GaAl7 (space group Cmmm) (-3% uniaxial strain along [010]) was studied in GGA-PBEsol (remark: doubtful: the k-mesh, or the interpolation on it, may be too coarse), where its strain energy E_s equals 4.728 meV atom⁻¹ and its uniaxial stress (+ tensile, − compressive) equals -3.723 GPa. Nb2S2TeSe (space group R3m, no. 160) (+0.75% isotropic strain within the (0001) plane) was studied in DFT-LDA (remark: doubtful: it includes the strain energy of another functional's geometry), where its strain energy E_s equals 2.706 meV atom⁻¹. Within rigid-ion Morse (force field), MgZn2O3 (space group Cmc21) (-2% uniaxial strain along [010]) is found to have a strain energy E_s of 1.402 meV atom⁻¹ and a uniaxial stress (+ tensile, − compressive) of -1.871 GPa. Within PET-OMat-S (machine-learned potential), Li2MgMnPd4 (space group R-3m, no. 166) (-3.6% (0001) biaxial strain, out-of-plane dimension fixed) is found to have a strain energy E_s of 29.00 meV atom⁻¹ and a ⟨σ_∥⟩ (tension positive) of -9.692 GPa. A nanosheet of Bi4SeTe5 (uniaxially strained by +2% along a shortest lattice vector, transverse dimensions unchanged) was studied in GGA-PBE, where its strain energy E_s equals 1.954 meV atom⁻¹ and its uniaxial stress (tension positive) equals 1.052 N/m. PtNi3Si4 (space group Pm, no. 6) (+3% [010] uniaxial strain, lateral dimensions fixed) was studied in CHGNet 0.3.0 (machine-learned potential), where its strain energy E_s equals 5.551 meV atom⁻¹ and its uniaxial stress (+ tensile, − compressive) equals 4.684 GPa. Within MACE-MPA-0 (machine-learned potential), WMoSi4 (space group C2/m, no. 12) (+0.75% isotropic strain within the (001) plane) is found to have a strain energy E_s of 2.657 meV atom⁻¹ and a ⟨σ_∥⟩ (tension positive) of 4.168 GPa. CuAlCl2Br2 (space group Cm) (+1% uniaxial strain along [010]) was studied in PBE+D3(BJ), where its strain energy E_s equals 0.437 meV atom⁻¹ and its uniaxial stress (+ tensile, − compressive) equals 0.659 GPa. A nanosheet of WSSe (uniaxially strained by +1.5% along a shortest lattice vector, transverse dimensions unchanged) was studied in GGA-PBEsol, where its strain energy E_s equals 2.650 meV atom⁻¹ and its uniaxial stress (tension positive) equals 2.006 N/m. Within optB86b-vdW, PbSn2SSe2 (space group P-3m1) (-3.6% biaxial strain in the (11-20) plane) is found to have a strain energy E_s of 23.96 meV atom⁻¹ and a ⟨σ_∥⟩ (tension positive) of -4.107 GPa. cubic K2Sn2O3 (+1.6% (111) biaxial strain, out-of-plane dimension fixed) was studied in PET-MAD-S 1.6 (machine-learned potential), where its strain energy E_s equals 2.109 meV atom⁻¹ and its ⟨σ_∥⟩ (tension positive) equals 0.956 GPa. Within DFT-LDA, Ba2ZrTiO6 (space group P4/mmm, no. 123) (under uniaxial strain of +3% in the [001] direction) is found to have a strain energy E_s of 6.875 meV atom⁻¹ and a uniaxial stress (+ tensile, − compressive) of 4.476 GPa. Within PET-OMAD-S (machine-learned potential), hafnium titanate (space group Pmc2_1, no. 26) (-1.5% isotropic strain within the (100) plane) is found to have a strain energy E_s of 1.395 meV atom⁻¹ and a ⟨σ_∥⟩ (tension positive) of -0.708 GPa. MgLiSn (space group F-43m, no. 216) (under uniaxial strain of +1% in the [111] direction) was studied in PET-OMAD-S (machine-learned potential), where its strain energy E_s equals 0.179 meV atom⁻¹ and its uniaxial stress (+ tensile, − compressive) equals 0.291 GPa. Within PET-OMat-S (machine-learned potential), L10 FeNi (space group P4/mmm) (+2% biaxial strain in the (001) plane, other dimensions held) is found to have a strain energy E_s of 9.420 meV atom⁻¹ and a ⟨σ_∥⟩ (tension positive) of 6.492 GPa. HfZrN (space group Cmmm, no. 65) (-2.4% isotropic strain within the (100) plane) was studied in MACE-MPA-0 (machine-learned potential), where its strain energy E_s equals 21.97 meV atom⁻¹ and its ⟨σ_∥⟩ (tension positive) equals -9.711 GPa. Within PET-OMat-S (machine-learned potential), a nanosheet of HfSeTe (+2% in-plane biaxial strain) is found to have a strain energy E_s of 7.044 meV atom⁻¹ and an avg. in-plane σ_2D (tension > 0) of 1.278 N/m. TaNbAl6 (space group C2/m, no. 12) (+3.6% (001) biaxial strain, out-of-plane dimension fixed) was studied in PET-MAD-S 1.6 (machine-learned potential), where its strain energy E_s equals 35.73 meV atom⁻¹ and its ⟨σ_∥⟩ (tension positive) equals 9.382 GPa. Within PET-MAD-S 1.6 (machine-learned potential), TiNiSi (space group F-43m, no. 216) (under uniaxial strain of +0.8% in the [111] direction) is found to have a strain energy E_s of 0.640 meV atom⁻¹ and a uniaxial stress (+ tensile, − compressive) of 1.927 GPa. gamma-tungstia (+1% isotropic strain within the (001) plane) was studied in GGA-PBEsol, where its strain energy E_s equals 0.688 meV atom⁻¹ and its ⟨σ_∥⟩ (tension positive) equals 1.104 GPa. In2GaAlSb4 (space group Pmm2, no. 25) (under uniaxial strain of +3% in the [010] direction) was studied in PET-MAD-S 1.6 (machine-learned potential), where its strain energy E_s equals 5.512 meV atom⁻¹ and its uniaxial stress (+ tensile, − compressive) equals 1.873 GPa. SnSiO4 (space group P2_1, no. 4) (+1% isotropic strain within the (001) plane) was studied in GGA-PBEsol, where its strain energy E_s equals -0.027 meV atom⁻¹ and its ⟨σ_∥⟩ (tension positive) equals 0.236 GPa. Within r²SCAN, Hf3ZrO8 (space group Amm2, no. 38) (under uniaxial strain of -1% in the [001] direction) is found to have a strain energy E_s of 1.251 meV atom⁻¹ and a uniaxial stress (+ tensile, − compressive) of -3.219 GPa. Within rigid-ion Morse (force field), Ba2SrTi3O9 (space group P4/mmm, no. 123) (under uniaxial strain of -0.5% in the [001] direction) is found to have a strain energy E_s of 0.147 meV atom⁻¹ and a uniaxial stress (+ tensile, − compressive) of -0.737 GPa.